DFT results

Stillinger-Weber (force field) gives CdZnSeTe (#160) (remark: without LO-TO splitting) a highest zone-center phonon frequency of 301 cm-1. PBE+D3(BJ) gives tantalum(IV) telluride (#166) (remark: without LO-TO splitting) a highest zone-center phonon frequency of 221 cm-1.